First-principles data

compound & symmetry & case & functional & remark & result & experimental value \\
\hline
C$_2$FeY$_2$ & #12 & (010)-oriented surface, film thickness 10.0 Å & r²SCAN & - & surface energy 1.24 J/m² & - \\
ordered Zr$_{0.5}$Ti$_{0.5}$N & #99 & S$_\text{N}$ defect (site 3 of 6), 1-in-24 replacement & HSE & doubtful: it includes the strain energy of another functional's geometry & substitution energy 3.37 eV & - \\
Ti3RhZn2 & P4mm & Cd substituting for Zn (next to 1 Rh, 9 Ti and 4 Zn), 1 in 8 & r2SCAN+SOC & doubtful: it includes the strain energy of another functional's geometry & substitution energy 0.71 eV & - \\
MgZrN2 & I41/amd & (101) surface, 8.0 Å film & r²SCAN & - & ionization potential 4.49 eV & - \\
P$_2$TiW & #164 & - & r²SCAN & - & density of states within about 0.4 eV of the Fermi level 0.445 states/eV per atom & - \\
MoP (molybdenum monophosphide) & #156 & Br$_\text{P}$ defect, 1-in-18 replacement & GGA-PBEsol & - & substitution energy 3.63 eV & - \\
BiSbSTe2 & Cm & sheet, 2 layers & PET-OMAD-S+D3(BJ) (machine-learned potential) & - & cleavage energy 0.77 J/m² & - \\
2H-CuAlO2 & P63/mmc & - & HSE & - & lattice constant a 2.855 Å; lattice constant c 11.29 Å & a = 2.863, c = 11.314 Å (delafossite, 2H) \\